[DFT-r2SCAN] GaN, interstitial oxygen, charge 0, Cs symmetry, local vibrational mode: the 3rd highest of 3, in a phonon gap (remark: its lab check passed, but had no case like this): harmonic wavenumber = 379 cm-1, harmonic wavenumber (¹⁸O in place of ¹⁶O at the defect's O) = 371 cm-1, harmonic wavenumber (¹⁵N in place of ¹⁴N at an N 1.46 Å from the defect's O) = 373 cm-1
[PBEsol at r²SCAN's lattice] monoclinic ZrO2 (P21/c), Al on Zr's site next to interstitial H, charge 0, C1 symmetry, local vibrational mode: the highest of 2, mainly a stretch of O-H: harmonic wavenumber (72-site cell, one k-point) = 3486 cm-1
[rev-vdW-DF2] a-SiO2 (4.1 OH/nm²), band of the rock of CH3 bonded to Si (2 modes per cell) at the reacting site after the step O-H* + SiMe2(NMe2)2 → O-SiMe(NMe2)2* + CH4, simulation cell of 1.5 nm² (remark: such values missed their lab check in r2SCAN+rVV10; one small patch, and a learned potential made the glass; the product may have lower forms): harmonic wavenumber (intensity-weighted mean) = 786 cm-1
[DFT-r2SCAN] diamond cubic Si (Fd-3m), As on Si's site next to interstitial N, charge 0, Cs symmetry, local vibrational mode: the 3rd highest of 3: harmonic wavenumber = 574 cm-1, harmonic wavenumber (64-site cell, one k-point) = 575 cm-1, harmonic wavenumber (¹⁵N in place of ¹⁴N at the defect's N) = 571 cm-1, harmonic wavenumber (³⁰Si in place of ²⁸Si at a Si 1.80 Å from the defect's N) = 564 cm-1
[rev-vdW-DF2] (0001) surface of β-Si3N4 bearing 6.0 NH2 and 6.0 NH per square nanometer, band of the wag of NH2 bonded to two Si (one mode per cell) at the reacting site before the step N-MoF5* + N2H4 → N-MoF4(NHNH2)* + HF (earlier: MoF6 binds at N-H and loses F as HF; one surface proton had also moved), simulation cell of 1.5 nm² (remark: such values missed their lab check in r2SCAN+rVV10): harmonic wavenumber = 1236 cm-1
[PBEsol at r²SCAN's lattice] ZnO, nitrogen–nitrogen defect pair (N_O–N_O), charge +2, C1 symmetry, local vibrational mode: the only one, mainly a stretch of N-N (remark: its lab check passed, but had no case like this; the structure may be metastable in r2SCAN; the structure changed as it relaxed): harmonic wavenumber = 2155 cm-1
[r²SCAN+rVV10] bare germanium (001) surface with a 2×1 reconstruction, band of the rock of SiH3 bonded to Si (2 modes per cell) at the reacting site after the step Si2H6(g) → Si2H5* + H* (at neighbouring atoms of two dimers in one row (bare Ge and bare Ge)), simulation cell of 2.6 nm² (remark: the product may have lower forms): harmonic wavenumber (intensity-weighted mean) = 509 cm-1, harmonic wavenumber with D in place of H = 383 cm-1
[DFT-PBEsol] (0001)-oriented α-Al2O3 with a hydroxylated surface (15.3 bridging OH sites/nm²), band of the bend of OH bonded to two Al (the 2nd highest in wavenumber of 3 such; one mode per cell) at the reacting site before the step O-H* + HfCl4 → O-HfCl3* + HCl, simulation cell of 1.4 nm² (remark: such values missed their lab check in r2SCAN+rVV10; less sure, as it couples to atoms that were held): harmonic wavenumber = 782 cm-1